DFT results

gas-phase dissociation GaH3(py) → GaH3 + pyridine, py: pyridine / PBE0-D3(BJ)//ωB97X-D3(BJ) (remark: not checked against measurements) / 0 K bond dissociation energy 0.96 eV
4H-SiC, chlorine-vacancy pair (Cl_C–V_C), 4H polytype, charge +2, spin 1/2, on the quasi-cubic site of C and the quasi-cubic site of C, about C1 symmetry, nucleus: Si with 3 C at 1.87 to 1.91 Å and 1 Si at 2.62 Å, 3.2 Å from the atom with the most spin / DFT-HSE06 (remark: the isotropic part lacks core polarization) / A_iso(²⁹Si) -203 MHz / ²⁹Si anisotropic hyperfine parameter b (with A∥ = a + 2b) -24.7 MHz
cubic CdTe (F-43m), (111) cleavage, split across an interplanar gap of 2.84 Å, exposing cadmium on one face and tellurium on the opposite face / DFT-r2SCAN / tensile stress across the cleavage plane when rigidly opened by 1.05 Å 7.04 GPa / tensile stress across the cleavage plane when rigidly opened by 1.4 Å 5.66 GPa / tensile stress across the cleavage plane when rigidly opened by 1.9 Å 3.70 GPa / tensile stress across the cleavage plane when rigidly opened by 2.6 Å 1.73 GPa / tensile stress across the cleavage plane when rigidly opened by 3.6 Å 0.64 GPa
Ge–Sn bond cleavage in GeF3-SnH3 (a cluster model of GeSn) by HF in aqueous solution, 3 added explicit waters, c(etchant) = 1 mol/L, associative path instead of the lowest path located / PBE0-D3(BJ)/SMD//B3LYP-D4 (remark: this method missed its lab check; rough, as a constrained structure stands in for a saddle) / overall free-energy barrier ΔG‡ (25 °C, largest climb from the reactants or any earlier minimum) 185.8 kJ mol⁻¹